First-principles data

Task: estimate the transition-state theory on rev-vdW-DF2//r2SCAN+rVV10 (no better than guessing on published processes) result for the initial uptake of bis(ethylcyclopentadienyl)ruthenium after the inhibitor 1,2,4-triazole (100 Pa; a full layer wherever it stays) on bare Ru(0001) surface versus a methylated amorphous SiO2 surface used to model SiOCH, with 2.8 Si-CH3 and 1.4 OH per nm² (under 10 Pa of precursor) (remark: this method missed its lab check on sticking probabilities; first steps on ideal surfaces, not a film's selectivity; one patch of a glass that a learned potential made; the slab may have a lower form; this approach missed its lab check on selectivity; uptake on Ru(0001) is rough; uptake on SiOCH may be too high).
Answer: log10 uptake rate on Ru(0001) minus log10 uptake rate on SiOCH at 250 °C 10.8 and log10 uptake rate on Ru(0001) minus log10 uptake rate on SiOCH at 350 °C 8.4